Computed values

fluorite-type FeF₂ by r2SCAN+U => formation enthalpy -2.46 eV atom⁻¹ [experiment: FeF2 (P42/mnm): formation enthalpy = -711.3 kJ/mol, or -2.457 eV/atom (298 K)]
Mg₂CdP₂ (P-3m1, #164) by r2SCAN+rVV10 => formation enthalpy -0.51 eV atom⁻¹
ordered In₀.₂Ga₀.₈As₀.₈P₀.₂ (I-4, #82) by r2SCAN => formation enthalpy -0.44 eV atom⁻¹
CoAlSb₂Se₆ (P2₁/m, #11) by r2SCAN+rVV10 => formation enthalpy -0.47 eV atom⁻¹
Cs₇Tl₂Bi₃Sb₆ (R3m, #160) by r2SCAN+rVV10 => formation enthalpy -0.46 eV atom⁻¹
CsLu3O5 (Pnma) by r2SCANh => formation enthalpy -3.44 eV atom⁻¹
ordered CoGa₀.₅Al₀.₅ (P4/mmm, #123) by r2SCAN => formation enthalpy -0.37 eV atom⁻¹
CaOs₂ (P6₃/mmc, #194) by r2SCAN => formation enthalpy 0.07 eV atom⁻¹
Fe2Co2RhIr3 (R3m) by r2SCAN => formation enthalpy -0.03 eV atom⁻¹
Sr₂InTa₃O₁₁ (P6₃/m, #176) by HSE06 => formation enthalpy -2.88 eV atom⁻¹
Gd₂Pd₂O₅ (P4₂/m, #84) by r2SCAN => formation enthalpy -2.36 eV atom⁻¹
CaSm₂BeO₅ (P2₁2₁2₁, #19) by HSE06 => formation enthalpy -3.28 eV atom⁻¹
Ni₃SnP₆ (P2/m, #10) by r2SCAN => formation enthalpy -0.30 eV atom⁻¹
OsPtAs4 (P21/c), no spin by r2SCAN => formation enthalpy -0.33 eV atom⁻¹
Ba₂ScAlTe₂Se₃ (Cmc2₁, #36) by r2SCAN+rVV10 => formation enthalpy -1.75 eV atom⁻¹
Cs₂Mg₃S₄ (C222, #21) by HSE06 => formation enthalpy -1.48 eV atom⁻¹
GdMnRuH₆ (F-43m, #216) by r2SCAN => formation enthalpy -0.37 eV atom⁻¹
RbCa2Ta3O10 (Amm2) by r2SCAN => formation enthalpy -3.14 eV atom⁻¹
scheelite-type CaMoO₄ (I4₁/a, #88) by r2SCAN => formation enthalpy -2.75 eV atom⁻¹ [experiment: formation enthalpy = -1541.4 kJ/mol (single crystal, 298 K)]
RbSn2Br5 (I4/mcm) by r2SCAN+rVV10 => formation enthalpy -1.16 eV atom⁻¹
RbAgCdSe₂ (I-4m2, #119) by r2SCAN+rVV10 => formation enthalpy -0.81 eV atom⁻¹
LiZnAl₃P₄ (P-42m, #111) by r2SCANh => formation enthalpy -0.69 eV atom⁻¹
KVO2 (P41212) by r2SCAN => formation enthalpy -2.22 eV atom⁻¹
KFeF3 (I4/mcm) by r2SCAN+U => formation enthalpy -2.79 eV atom⁻¹